Computed values

formula  space group  method  r2SCAN Sommerfeld coefficient [mJ/(mol K²)]
Ta3Li2S6  P63/mcm  r²SCAN with the coupling to phonons  10.34
Tc5W2Ge2  I4/mmm  r²SCAN with the coupling to phonons  21.10